Calculations on the (11-20) surface of ZnNbF6 (space group P312) (12.5 Å film) with r2SCAN yield a N(E) within ~0.2 eV of EF of 1.114 states/eV per atom.
Calculations on an antimony substitutional on silicon (site 1 of 3) in breyite (calcium metasilicate) (space group P1̄) (1 out of 6) with SevenNet-l3i5+D3(BJ) (machine-learned potential) yield a substitutional energy of 6.24 eV.